formula	case	functional	remark	result
wurtzite-structure AlN with 6.25% cation-site occupancy by silicon and 2.08% charge-compensating metal-site vacancies	(0001) film at -2% biaxial strain, one quasi-random Al44Si3N48 cell, single domain	PBEsol	not checked against measurements	stiffness matrix element C11 402 GPa; stiffness matrix element C12 160 GPa; stiffness matrix element C13 106 GPa; stiffness matrix element C33 399 GPa; stiffness matrix element C44 99 GPa
Pca21-phase HfO<sub>2</sub> doped with 6.25% Al and 3.12% Ce (cation-site basis) and containing 1.56% compensating O vacancies (O-site basis)	stress-free, one quasi-random Hf29Al2CeO63 cell, single domain, axis 1 the long one and 3 along the polarization as counted from fluorite	r²SCAN+rVV10	not checked against measurements	stiffness matrix element C11 357 GPa; stiffness matrix element C22 398 GPa; stiffness matrix element C33 385 GPa; stiffness matrix element C23 133 GPa; stiffness matrix element C13 112 GPa; stiffness matrix element C12 145 GPa
Sc-doped polar orthorhombic (Pca2_1) HfO<sub>2</sub> with Sc on 6.25% of cation sites, compensating vacancies on 1.56% and uncompensated vacancies on 3.12% of the O sites	stress-free, one quasi-random Hf30Sc2O61 cell, single domain, axis 1 the long one and 3 along the polarization as counted from fluorite	r2SCAN	not checked against measurements	stiffness matrix element C11 361 GPa; stiffness matrix element C22 387 GPa; stiffness matrix element C33 385 GPa; stiffness matrix element C23 128 GPa; stiffness matrix element C13 109 GPa; stiffness matrix element C12 142 GPa
polar orthorhombic (Pca21) HfO2 with Nd on 6.25% of the cation sites and compensating vacancies on 1.56% of the O sites	(001) film at -2% biaxial strain, one quasi-random Hf30Nd2O63 cell, single domain, axis 1 the long one and 3 along the polarization as counted from fluorite	PBEsol	not checked against measurements	stiffness matrix element C11 418 GPa; stiffness matrix element C22 374 GPa; stiffness matrix element C33 397 GPa; stiffness matrix element C23 141 GPa; stiffness matrix element C13 139 GPa; stiffness matrix element C12 184 GPa
polar Pca2₁ phase of HfO<sub>2</sub> with 6.25 cat.% Bi and compensating vacancies on 1.56% of O sites	stress-free, one quasi-random Hf30Bi2O63 cell, single domain, axis 1 the long one and 3 along the polarization as counted from fluorite	r²SCAN+rVV10	not checked against measurements	stiffness matrix element C11 371 GPa; stiffness matrix element C22 380 GPa; stiffness matrix element C33 380 GPa; stiffness matrix element C23 127 GPa; stiffness matrix element C13 111 GPa; stiffness matrix element C12 143 GPa
wurtzite-type GaN with calcium substituted on 16.7% and hafnium on 16.7% of the cation sites	stress-free, one quasi-random Ga32Ca8Hf8N48 cell, single domain	HSE06	not checked against measurements	stiffness matrix element C11 251 GPa; stiffness matrix element C12 122 GPa; stiffness matrix element C13 108 GPa; stiffness matrix element C33 222 GPa; stiffness matrix element C44 70 GPa
wz-Al<sub>0.75</sub>Sc<sub>0.25</sub>N with a cation-site Lu concentration of 12.5%	stress-free, one quasi-random Al30Sc12Lu6N48 cell, single domain	r2SCAN	not checked against measurements	stiffness matrix element C11 290 GPa; stiffness matrix element C12 146 GPa; stiffness matrix element C13 130 GPa; stiffness matrix element C33 202 GPa; stiffness matrix element C44 100 GPa
polar Pca2₁ phase of HfO<sub>2</sub> with 6.25 cat.% Gd and compensating vacancies on 1.56% of O sites	(111) film at 0% biaxial strain, one quasi-random Hf30Gd2O63 cell, single domain, axis 1 the long one and 3 along the polarization as counted from fluorite	PBEsol	not checked against measurements	stiffness matrix element C11 367 GPa; stiffness matrix element C22 377 GPa; stiffness matrix element C33 373 GPa; stiffness matrix element C23 126 GPa; stiffness matrix element C13 116 GPa; stiffness matrix element C12 147 GPa
Pca21-phase Hf<sub>0.5</sub>Zr<sub>0.5</sub>O<sub>2</sub> doped with 12.5% Y and 6.25% Ge (cation-site basis) and containing 3.12% compensating O vacancies (O-site basis)	stress-free, one quasi-random Hf13Zr13Y4Ge2O62 cell, single domain, axis 1 the long one and 3 along the polarization as counted from fluorite	HSE06	not checked against measurements	stiffness matrix element C11 295 GPa; stiffness matrix element C22 368 GPa; stiffness matrix element C33 360 GPa; stiffness matrix element C23 115 GPa; stiffness matrix element C13 86 GPa; stiffness matrix element C12 111 GPa
wurtzite ZnO with Li on 25% of the cation sites and Sc on 25% of the cation sites	stress-free, one quasi-random Zn24Li12Sc12O48 cell, single domain	LDA	not checked against measurements	stiffness matrix element C11 155 GPa; stiffness matrix element C12 105 GPa; stiffness matrix element C13 104 GPa; stiffness matrix element C33 106 GPa; stiffness matrix element C44 50 GPa
wz-Al<sub>0.67</sub>Sc<sub>0.33</sub>N with a cation-site B concentration of 12.5%	stress-free, one quasi-random Al26Sc16B6N48 cell, single domain	LDA	not checked against measurements	stiffness matrix element C11 290 GPa; stiffness matrix element C12 158 GPa; stiffness matrix element C13 130 GPa; stiffness matrix element C33 161 GPa; stiffness matrix element C44 98 GPa
V,N-codoped polar orthorhombic ZrO<sub>2</sub> (Pca2₁) with V on 12.5% of cation sites and N on 6.25% of anion sites	stress-free, one quasi-random Zr28V4O60N4 cell, single domain, axis 1 the long one and 3 along the polarization as counted from fluorite	r²SCAN+rVV10	not checked against measurements; the polar phase is strongly distorted; a more distorted form of the stress-free polar phase is lower	stiffness matrix element C11 276 GPa; stiffness matrix element C22 366 GPa; stiffness matrix element C33 361 GPa; stiffness matrix element C23 136 GPa; stiffness matrix element C13 90 GPa; stiffness matrix element C12 120 GPa
Pca21-phase ZrO<sub>2</sub> doped with 6.25% La and 3.12% Ce (cation-site basis) and containing 1.56% compensating O vacancies (O-site basis)	stress-free, one quasi-random Zr29La2CeO63 cell, single domain, axis 1 the long one and 3 along the polarization as counted from fluorite	r²SCAN+rVV10	not checked against measurements	stiffness matrix element C11 336 GPa; stiffness matrix element C22 353 GPa; stiffness matrix element C33 356 GPa; stiffness matrix element C23 124 GPa; stiffness matrix element C13 111 GPa; stiffness matrix element C12 134 GPa
polar Pca2₁ phase of Hf<sub>0.5</sub>Zr<sub>0.5</sub>O<sub>2</sub> with 12.5 cat.% Bi and compensating vacancies on 3.12% of O sites	stress-free, one quasi-random Hf14Zr14Bi4O62 cell, single domain, axis 1 the long one and 3 along the polarization as counted from fluorite	r2SCAN	not checked against measurements	stiffness matrix element C11 267 GPa; stiffness matrix element C22 325 GPa; stiffness matrix element C33 325 GPa; stiffness matrix element C23 113 GPa; stiffness matrix element C13 83 GPa; stiffness matrix element C12 112 GPa
polar Pca2₁ phase of Hf<sub>0.5</sub>Zr<sub>0.5</sub>O<sub>2</sub> with 9.38 cat.% Ni and compensating vacancies on 4.69% of O sites	stress-free, one quasi-random Zr15Hf14Ni3O61 cell, single domain, axis 1 the long one and 3 along the polarization as counted from fluorite	PBEsol	not checked against measurements; the gap is narrow, which makes responses unsure	stiffness matrix element C11 323 GPa; stiffness matrix element C22 331 GPa; stiffness matrix element C33 332 GPa; stiffness matrix element C23 115 GPa; stiffness matrix element C13 108 GPa; stiffness matrix element C12 131 GPa
wurtzite-type GaN with calcium substituted on 25% and titanium on 25% of the cation sites	stress-free, one quasi-random Ga24Ca12Ti12N48 cell, single domain	PBEsol	not checked against measurements	stiffness matrix element C11 219 GPa; stiffness matrix element C12 121 GPa; stiffness matrix element C13 108 GPa; stiffness matrix element C33 182 GPa; stiffness matrix element C44 60 GPa
cerium-doped ZrO<sub>2</sub> in the polar Pca2_1 phase, Ce on 6.25% of cation sites	(111) film at +3% biaxial strain, one quasi-random Zr30Ce2O64 cell, single domain, axis 1 the long one and 3 along the polarization as counted from fluorite	r²SCAN+rVV10	not checked against measurements	stiffness matrix element C11 228 GPa; stiffness matrix element C22 343 GPa; stiffness matrix element C33 350 GPa; stiffness matrix element C23 100 GPa; stiffness matrix element C13 53 GPa; stiffness matrix element C12 69 GPa
wurtzite-type AlN with magnesium substituted on 8.33% and zirconium on 8.33% of the cation sites	(0001) film at +3% biaxial strain, one quasi-random Al40Mg4Zr4N48 cell, single domain	PBEsol	not checked against measurements	stiffness matrix element C11 292 GPa; stiffness matrix element C12 107 GPa; stiffness matrix element C13 113 GPa; stiffness matrix element C33 188 GPa; stiffness matrix element C44 113 GPa
noncentrosymmetric orthorhombic Pca2₁ polymorph of Hf<sub>0.75</sub>Zr<sub>0.25</sub>O<sub>2</sub>	stress-free, one quasi-random Hf24Zr8O64 cell, single domain, axis 1 the long one and 3 along the polarization as counted from fluorite	HSE06	not checked against measurements	stiffness matrix element C11 378 GPa; stiffness matrix element C22 420 GPa; stiffness matrix element C33 411 GPa; stiffness matrix element C23 133 GPa; stiffness matrix element C13 107 GPa; stiffness matrix element C12 144 GPa
wurtzite AlN with In on 16.7% of the cation sites	stress-free, one quasi-random Al40In8N48 cell, single domain	r²SCAN+rVV10	not checked against measurements	stiffness matrix element C11 365 GPa; stiffness matrix element C12 135 GPa; stiffness matrix element C13 106 GPa; stiffness matrix element C33 361 GPa; stiffness matrix element C44 104 GPa
wurtzite-type GaN with zinc substituted on 6.25% and tungsten on 2.08% of the cation sites	stress-free, one quasi-random Ga44Zn3WN48 cell, single domain	PBEsol	not checked against measurements	stiffness matrix element C11 329 GPa; stiffness matrix element C12 127 GPa; stiffness matrix element C13 93 GPa; stiffness matrix element C33 353 GPa; stiffness matrix element C44 85 GPa
HfO<sub>2</sub>, polar orthorhombic Pca21 structure, O sublattice 3.12% vacant with no charge compensation	(111) film at -2% biaxial strain, Hf32O62 cell, single domain, axis 1 the long one and 3 along the polarization as counted from fluorite	r2SCAN	not checked against measurements	stiffness matrix element C11 436 GPa; stiffness matrix element C22 418 GPa; stiffness matrix element C33 383 GPa; stiffness matrix element C23 138 GPa; stiffness matrix element C13 134 GPa; stiffness matrix element C12 178 GPa
wz-AlN with a cation-site B concentration of 12.5%	stress-free, one quasi-random Al42B6N48 cell, single domain	LDA	not checked against measurements	stiffness matrix element C11 420 GPa; stiffness matrix element C12 150 GPa; stiffness matrix element C13 120 GPa; stiffness matrix element C33 397 GPa; stiffness matrix element C44 124 GPa
polar Pca2₁ phase of HfO<sub>2</sub> with 6.25 cat.% B and compensating vacancies on 1.56% of O sites	stress-free, one quasi-random Hf30B2O63 cell, single domain, axis 1 the long one and 3 along the polarization as counted from fluorite	r2SCAN	not checked against measurements	stiffness matrix element C11 331 GPa; stiffness matrix element C22 370 GPa; stiffness matrix element C33 381 GPa; stiffness matrix element C23 121 GPa; stiffness matrix element C13 104 GPa; stiffness matrix element C12 124 GPa